{"compound": "TlV(SO4)2", "space_group": "R-3", "method": "r2SCAN+U", "calculated direct band gap [eV]": 1.81, "calculated fundamental gap including spin–orbit effects [eV]": 1.65}
{"compound": "C10H4O2S2", "space_group": "P21/c", "method": "HSE06", "calculated direct band gap [eV]": 2.70, "calculated fundamental gap including spin–orbit effects [eV]": 2.46}